Simulation summary

amorphous In-Ga mixed oxide with a molar In-to-Ga ratio of 1:5, Ga atom (with a share of the trapped electrons; neighbours O at 1.94, 1.95, 1.99 and 2.14 Å; nearest metal Ga at 2.44 Å; 1.71 Å from the defect) at an O vacancy with one H 3.0 Å away (charge -1; as H on metal; the missing O was bonded to 3 Ga; the metals nearest to the vacant site are Ga at 1.4 Å, Ga at 1.7 Å, Ga at 2.2 Å, Ga at 3.5 Å and Ga at 3.5 Å) / DFT-r2SCAN (remark: not checked against measurements; a learned potential made the glass; metals trap two of the electrons, and in HSE06 such forms are almost never as stable as charge +1; includes a lasting rearrangement of the glass; without the cell's charged background, about 0.2 eV higher per unit of positive charge; with the core hole its sign may differ) / initial-state Ga 1s binding energy relative to the average for gallium in the defect-free film -0.06 eV / initial-state Ga 1s core-level binding energy shift relative to the same atom in the defect-free structure -0.09 eV